Relaxed structures from a DFT study of the aqueous cleavage of the Si-N bond of SiH(OH)2-NHSiH3 (a cluster model of silicon nitride) by H3PO4 with H3O⁺; 3 further explicit waters, its parts already together

They can include metastable forms and fragments. Learned potentials proposed many of the starting structures.

The reactants' complex (19 H, 1 N, 10 O, 1 P and 2 Si atoms, charge +1, singlet), relaxed in B3LYP-D4 in a continuum of water:
33
pbc="F F F"
O -0.478 2.683 0.394
Si 1.026 2.548 0.966
O 2.219 2.553 -0.123
N 1.13 0.899 1.794
Si 2.793 0.139 1.991
O -0.439 -1.038 0.472
P -0.238 -1.523 -1.022
O -1.355 -0.823 -1.88
O 1.155 -1.246 -1.447
O -0.582 -3.042 -1.102
O -2.873 -3.649 -0.102
O -2.853 -1.33 1.442
O 1.75 1.215 -2.343
O -0.891 1.749 -2.088
H -0.712 2.355 -0.518
H 1.28 3.52 2.03
H 2.125 2.063 -0.994
H 0.672 0.965 2.718
H 3.655 1.192 2.558
H 2.604 -0.995 2.915
H 3.208 -0.284 0.646
H -1.37 -1.117 0.858
H -1.254 0.177 -1.98
H -1.49 -3.329 -0.718
H -2.855 -4.448 0.447
H 0.528 0.217 1.269
H -3.003 -2.901 0.525
H -3.483 -0.632 1.196
H -2.904 -1.396 2.409
H 1.618 0.265 -2.08
H 2.355 1.222 -3.1
H 0.046 1.705 -2.406
H -1.384 2.285 -2.729

The products' complex (19 H, 1 N, 10 O, 1 P and 2 Si atoms, charge +1, singlet), relaxed in B3LYP-D4 in a continuum of water:
33
pbc="F F F"
O -1.428 -0.524 1.593
Si -1.927 -0.986 0.127
O -1.592 -2.585 -0.066
N 1.386 2.022 1.624
Si 2.375 0.614 2.252
O 0.496 1.751 -1.048
P 0.346 0.334 -1.465
O -1.063 -0.264 -1.092
O 1.418 -0.551 -0.74
O 0.468 0.166 -3.006
O -1.359 2.026 2.3
O 0.92 -3.088 -1.159
O -1.713 3.144 -0.114
O 0.531 -2.271 -3.771
H -1.463 0.428 1.896
H -3.335 -0.678 -0.141
H -1.983 -3.237 0.536
H 1.158 1.949 0.603
H 3.529 0.485 1.346
H 1.483 -0.554 2.249
H 2.775 1.014 3.615
H 0.452 2.097 2.092
H -0.962 2.665 -0.535
H 0.041 -3.142 -0.718
H 1.339 -1.551 -0.871
H -1.892 2.383 3.026
H -1.621 2.517 1.474
H 1.862 2.924 1.758
H 1.463 -3.803 -0.792
H 0.659 -2.736 -2.911
H -2.503 2.845 -0.59
H 0.462 -0.807 -3.357
H -0.319 -2.588 -4.116

An intermediate (19 H, 1 N, 10 O, 1 P and 2 Si atoms, charge +1, singlet), relaxed in B3LYP-D4 in a continuum of water:
33
pbc="F F F"
O 1.844 -0.058 -1.612
Si 0.198 -0.809 -1.229
O 0.882 -1.976 -0.273
N -1.558 -1.624 -0.853
Si -3.006 -0.684 -1.414
O 0.981 1.128 1.591
P -0.04 1.729 0.547
O -1.387 2.014 1.281
O -0.368 0.57 -0.46
O 0.513 2.938 -0.1
O 1.537 2.316 -2.583
O 3.449 0.41 0.355
O 0.234 -1.254 2.4
O -2.297 -0.113 2.422
H 2.518 0.075 -0.856
H -0.066 -0.915 -2.667
H 1.85 -2.043 -0.25
H -1.632 -1.798 0.159
H -3.359 0.265 -0.347
H -4.092 -1.655 -1.661
H -2.609 -0.002 -2.662
H 0.718 0.244 2.009
H -1.802 1.203 1.754
H -1.559 -2.562 -1.276
H 2.773 0.698 1.001
H 2.358 2.788 -2.793
H 1.208 2.71 -1.739
H 1.79 0.843 -2.091
H 3.872 -0.369 0.749
H 0.669 -1.686 3.152
H 0.466 -1.776 1.603
H -1.468 -0.637 2.516
H -2.617 0.031 3.327

An intermediate (19 H, 1 N, 10 O, 1 P and 2 Si atoms, charge +1, singlet), relaxed in B3LYP-D4 in a continuum of water:
33
pbc="F F F"
O -0.486 -1.679 0.272
Si -0.803 -1.06 -1.223
O -2.355 -0.567 -1.614
N -1.223 -2.957 -1.778
Si 0.029 -4.171 -1.304
O -1.628 1.458 1.261
P -1.166 1.848 -0.189
O -2.497 2.003 -1.018
O -0.405 3.135 -0.226
O -0.37 0.658 -0.781
O 2.368 1.584 1.879
O 2.445 0.905 -0.684
O 1.14 3.778 1.615
O 0.2 0.004 2.39
H -0.182 -1.079 0.988
H 0.238 -1.05 -2.26
H -3.036 -1.212 -1.854
H -2.13 -3.244 -1.385
H 1.346 -3.509 -1.388
H -0.046 -5.291 -2.269
H -0.286 -4.635 0.059
H -0.945 0.932 1.797
H -2.773 1.108 -1.356
H 0.456 3.533 0.845
H 2.766 1.607 -1.271
H 1.687 2.912 1.801
H -1.363 -2.966 -2.796
H 2.529 1.323 0.924
H 1.476 0.875 -0.827
H 3.228 1.575 2.329
H 0.63 3.991 2.417
H 1.051 0.504 2.348
H 0.103 -0.316 3.3

An intermediate (19 H, 1 N, 10 O, 1 P and 2 Si atoms, charge +1, singlet), relaxed in B3LYP-D4 in a continuum of water:
33
pbc="F F F"
O -0.584 -1.673 0.176
Si -0.984 -0.87 -1.205
O -2.521 -0.236 -1.388
N -1.543 -2.638 -1.95
Si -0.288 -3.938 -1.822
O -1.366 1.503 1.658
P -1.098 1.92 0.186
O -2.473 2.239 -0.486
O -0.287 3.216 0.124
O -0.413 0.777 -0.573
O 2.532 1.164 1.937
O 2.443 0.941 -0.742
O 1.397 3.602 1.887
O 0.306 -0.257 2.405
H -0.211 -1.177 0.938
H -0.022 -0.746 -2.307
H -3.266 -0.797 -1.648
H -2.405 -2.957 -1.485
H -0.513 -4.883 -2.936
H -0.469 -4.601 -0.518
H 1.031 -3.289 -1.947
H -0.716 0.801 2.049
H -2.822 1.406 -0.91
H 0.456 3.4 0.888
H 2.646 1.022 0.959
H 3.394 0.995 2.347
H -1.81 -2.498 -2.934
H 2.738 0.104 -1.132
H 1.466 0.911 -0.791
H 1.904 2.748 1.973
H 2.044 4.273 1.615
H 1.196 0.186 2.344
H 0.238 -0.649 3.289
